First-principles data

Within r²SCAN+rVV10//rev-vdW-DF2, the elementary step Al(CH$_{3}$)$_{3}$* → Al(CH$_{3}$)$_{2}$* + CH$_{3}$* on Ru(0001) in the presence of 5.9 preadsorbed CH$_{3}$ per nm² (surface cell area 1.02 nm²) (remark: the same calculation in rev-vdW-DF2 missed its lab check on clean surfaces' barriers; the layer rearranges into a higher form than its reference, and a lower one may exist) is found to have a forward barrier E$_{a}$,fwd, referenced to the adsorbed reactant of 0.37 eV and a transition-state energy relative to the gas-phase reactant of -1.06 eV.
the dissociation of adsorbed Al(N(CH$_{3}$)$_{2}$)(C$_{2}$H$_{5}$) into adsorbed Al(C$_{2}$H$_{5}$) and adsorbed N(CH$_{3}$)$_{2}$ on Al/Sc-terminated Al$_{3}$Sc(111) was studied in rev-vdW-DF2 (remark: this method missed its lab check; the saddle has no imaginary mode on a rigid slab), where its forward barrier E$_{a}$,fwd, referenced to the adsorbed reactant equals 0.72 eV.
Within optB88-vdW//rev-vdW-DF2, the dissociation of adsorbed HCHO into adsorbed HCO and H on Ni(111) (remark: the same calculation in rev-vdW-DF2 missed its lab check) is found to have a forward barrier E$_{a}$,fwd, referenced to the adsorbed reactant of 0.41 eV and a transition-state energy relative to the gas-phase reactant of -0.61 eV.
the dissociation of adsorbed IrH(CO) into adsorbed Ir(CO) and H on Ir(111) was studied in RPBE//rev-vdW-DF2, where its forward barrier E$_{a}$,fwd, referenced to the adsorbed reactant equals 0.30 eV.
the reaction SiI4* → SiI3* + I* on Si-terminated NiSi2(111) was studied in rev-vdW-DF2 (remark: this method missed its lab check; an adsorbate has partly split), where its forward barrier E$_{a}$,fwd, referenced to the adsorbed reactant equals 0.05 eV.
Within optB88-vdW//rev-vdW-DF2, the reaction Si2H6* → SiH3SiH2* + H* on Rh(111) precovered with 1.9 acac per nm² (1.57 nm² cell, acac: acetylacetonate) (remark: the same calculation in rev-vdW-DF2 missed its lab check on clean surfaces' barriers; an adsorbed state may be short-lived; only a state on top of the layer, and a chemisorbed one may have been missed; it may split as it lands; the saddle is mainly another motion than the bond's breaking) is found to have a forward barrier E$_{a}$,fwd, referenced to the adsorbed reactant of 0.43 eV.
the reaction Al(CH3CH(CH2)CH3)Cl* → AlCl* + CH3CH(CH2)CH3* on Al-terminated θ-CuAl2(001) was studied in r²SCAN+rVV10//rev-vdW-DF2 (remark: the same calculation in rev-vdW-DF2 missed its lab check), where its forward barrier E$_{a}$,fwd, referenced to the adsorbed reactant equals 0.70 eV.
N$_2$H$_4$* dissociation to NH$_2$NH* + H* on F/Mo(110) with 10.7 F atoms/nm² (1.12 nm² cell) was studied in RPBE//rev-vdW-DF2 (remark: the layer has a lower arrangement that the search missed; the layer rearranges into a higher form than its reference, and a lower one may exist), where its forward barrier E$_{a}$,fwd, referenced to the adsorbed reactant equals 1.34 eV, its activation barrier for the back reaction starting from separately adsorbed products equals 1.89 eV and its E$_{TS}$(covered) − E$_{TS}$(clean), both relative to the gas phase equals 0.20 eV.
SiFI* dissociation into SiF* and I* on the Si-terminated C49-TiSi$_{2}$(021) surface (a < c < b) was studied in RPBE//rev-vdW-DF2 (remark: the saddle has no imaginary mode on a rigid slab; the surface itself rearranges; the barrier may be too low, as DFT didn't follow the whole path), where its forward barrier E$_{a}$,fwd, referenced to the adsorbed reactant equals 0.38 eV.
Within rev-vdW-DF2, the dissociation of adsorbed CH$_{3}$CHCH into adsorbed CH$_{2}$CHCH and H on the Ni/Si-terminated NiSi(111) surface (remark: this method missed its lab check) is found to have a forward barrier E$_{a}$,fwd, referenced to the adsorbed reactant of 1.48 eV.
the reaction Rh(acac)(CO)2* → Rh(CH3C(O)CHC(CH2)O)(CO)2* + H* on Si-terminated MnP-type RhSi(011) (axes b < a < c) (acac: acetylacetonate) was studied in RPBE//rev-vdW-DF2, where its forward barrier E$_{a}$,fwd, referenced to the adsorbed reactant equals 0.32 eV and its transition-state energy relative to the gas-phase reactant equals -0.59 eV.
the reaction TiCpCl* → Ti(Cp)* + Cl* on Al-terminated γ-TiAl(110) was studied in r²SCAN+rVV10//rev-vdW-DF2 (remark: the same calculation in rev-vdW-DF2 missed its lab check; the energy of spin polarization is rev-vdW-DF2's; the slab's lower magnetic state isn't used), where its forward barrier E$_{a}$,fwd, referenced to the adsorbed reactant equals 0.56 eV.